Computed values

[r2SCAN] CoSn-type NiIn, (10-11) surface plane, half a layer of Ni termination above In: half the trace of the surface stress tensor (tensile positive) = 1.0 N/m
[r2SCAN] B2 Co1 Mo2 (space group Immm), (011) surface plane, MoB termination above Co: half the trace of the surface stress tensor (tensile positive) = 1.0 N/m
[r2SCAN] Ho3Ru2Ge3 (space group Cmcm), (100) surface, ending in Ho3Ru2Ge3 over Ho3Ru2Ge3: half the trace of the surface stress tensor (tensile positive) = 2.3 N/m
[r2SCAN] Zr5NiSb3 (space group P63/mcm), (10-10) surface, ending in Sb over Zr: half the trace of the surface stress tensor (tensile positive) = 2.1 N/m